crystal & space group & case & functional & mean outward shift of the defect site's first shell of neighbours [Å] & largest shift of a host atom [Å] \\
\hline
monoclinic Y$_2$Sc$_4$InN$_7$ & C2/m, #12 & neutral vacant N site (next to 5 Sc and 1 Y), supercell of 42 atoms & DFT (r2SCAN) & 0.100 & 0.118 \\
Ca2Zn3Ga4Sn & P-4m2 & neutral Zn vacancy (8-fold site), 30-atom cell & DFT (r2SCAN) & 0.013 & 0.128 \\